DFT results

rhombohedral BiAlO3 [R3c], Sb substituting for Bi, 25% Sb
functional: TPSSh
theoretical widest gap near the Fermi level: 3.570 eV
theoretical gap between filled and empty levels: 3.570 eV

Ti5Al2CN2 [R-3m], Zr substituting for Ti (next to 6 N), 1 in 20
functional: DFT-r2SCAN
lattice constant a: 3.029 Å
lattice constant c: 48.40 Å
mean distance from the doped site to its 6 nearest neighbours: 2.218 Å
change in volume per atom: 1.327 %

wurtzite zinc monoselenide, Ge_Zn defect, 1 out of 18
functional: r²SCAN+rVV10
substitution energy: 2.4 eV

Y6PtIn2 [P-62m]
functional: v2-sregTM
density of states within about 0.4 eV of the Fermi level: 1.349 states/eV per atom

InPS₃Se [No. 1], Tl_In defect, dopant: Tl, 25%
functional: RS-DDH
theoretical widest gap near the Fermi level: 2.699 eV
theoretical gap between filled and empty levels: 2.699 eV

Cs₃MnO₃ [No. 1], Rb_Cs defect (5-fold site), 1 out of 12
functional: DFT-PBEsol
theoretical widest gap near the Fermi level: 1.020 eV
theoretical gap between filled and empty levels: 1.020 eV

Ta2Si [I4/mcm]
functional: optB88-vdW
density of states within about 0.4 eV of the Fermi level: 0.603 states/eV per atom

Y₅InTe₄ [No. 87]
functional: DFT-HSE06
remark: doubtful: it includes the strain energy of another functional's geometry
formation energy: -1.4 eV per atom

MgBe₂Zn₂S₅ [No. 160]
functional: SevenNet-l3i5 (machine-learned potential)
shear modulus (Hill average): 30.30 GPa
Young's modulus (Hill average): 80.31 GPa
elastic constant C11: 121.5 GPa
elastic constant C12: 54.07 GPa
elastic constant C13: 46.38 GPa
elastic constant C33: 154.5 GPa

Sr₂AuSb [No. 123]
functional: DFT-r2SCAN
lattice constant a: 5.532 Å
lattice constant c: 4.000 Å

VPt₂Se₄Te₂ [No. 12], Bi_Te defect, 1 out of 6
functional: PBEsol+DMFT
largest lasting moment of a d shell in the paramagnet: 2.148 μB
largest instantaneous moment of a d shell: 2.568 μB

SrPt₂Zn₄ [No. 136], Srᵢ (q = 0) defect, 28-atom supercell, referenced to the pure elements
functional: r²SCAN-L
remark: doubtful: it includes the strain energy of another functional's geometry
formation energy: 4.0 eV

YInGaN₃ [No. 4]
functional: PET-OMat-S+D3(BJ) (machine-learned potential)
lowest optical phonon at the zone centre (negative if imaginary): 98.22 cm⁻¹

Ac₂SiBr₂ [No. 164]
functional: r²SCAN+D3(BJ)
mean electron effective mass: 0.36 electron masses

Ti₂In₅ [No. 127], Mn_Ti defect, 1 out of 8
functional: DFT-r2SCAN
spin polarisation near the Fermi level: 8.76 %
largest spin moment on one atom: 4.083 μB

Cd₅S₃Te₂ [No. 44]
functional: HISS
mean electron effective mass: 0.15 electron masses

Ir₂Co₂PtAl₅ [No. 2]
functional: DFT-PBEsol
density of states within about 0.4 eV of the Fermi level: 0.371 states/eV per atom

LaScO3 [R3c]
functional: revTPSS
remark: doubtful: the cell and its end members may not have kept one structure
energy of mixing from La2O3 and Sc2O3 in the R-3c structure: -84.75 meV/atom

V₅Mo [No. 65], (100) slab, 8.5 Å slab
functional: DFT-r2SCAN
density of states within about 0.2 eV of the Fermi level: 1.344 states/eV per atom

Li₂InGaSe₄ [No. 82], V_In (q = 0) defect, 40-atom host supercell
functional: PBE0
net spin moment of the cell: 1 μB
largest spin moment on one atom: 0.128 μB

TaAu [No. 123]
functional: DFT (LDA)
density of states within about 0.2 eV of the Fermi level: 0.724 states/eV per atom
mean Fermi velocity: 5.958 10⁵ m/s

NbWSi₂C₄ [No. 156]
functional: DFT-PBEsol
elastic constant C33: 467.7 GPa
elastic constant C44: 13.41 GPa
Poisson's ratio (Hill average): 0.387

BaMnFeAs2 [I-4m2], (100) surface, 7.9 Å film
functional: DFT-HSE06
density of states within about 0.2 eV of the Fermi level: 0.202 states/eV per atom
largest spin moment on one atom: 4.243 μB

Ca₃IrSn₃ [No. 2], Nᵢ (q = 0) defect, 28-atom host supercell
functional: DFT-r2SCAN
density of states within about 0.4 eV of the Fermi level: 0.413 states/eV per atom

ThCuAsO [P4/nmm], (100) surface, 7.9 Å film
functional: SG4
work function: 3.1 eV

Mn3Co5Ni2 [P4/mmm]
functional: optB88-vdW
remark: not the ground state; doubtful: it includes the strain energy of another functional's geometry
formation energy: 0.0 eV per atom

GeSi₃ [No. 115], (100) slab, 9.7 Å slab, dangling bonds saturated with H
functional: DFT-r2SCAN
electron affinity: 3.5 eV

UAg₂Tl₂Se₄ [No. 12], (010) slab, 6.3 Å slab
functional: PBEsol+SOC
density of states within about 0.2 eV of the Fermi level: 0.382 states/eV per atom
largest spin moment on one atom: 0.553 μB
largest orbital moment on one atom, in size: 0.766 μB

SrHfV₂O₈ [No. 164]
functional: MS-B86bl
theoretical widest gap near the Fermi level: 3.421 eV
theoretical gap between filled and empty levels: 3.421 eV

V₂FeGa [No. 40], (110) slab, 9.3 Å slab
functional: BEEF-vdW
work function: 4.5 eV

bismuth orthovanadate [No. 52], Mo_V defect, 1 out of 8
functional: PBEsol+DMFT
largest lasting moment of a d shell in the paramagnet: 0.432 μB
largest instantaneous moment of a d shell: 1.519 μB

Ga3Al2B3P8 [P222]
functional: DD-RSH-CAM
theoretical widest gap near the Fermi level: 1.558 eV
theoretical gap between filled and empty levels: 1.558 eV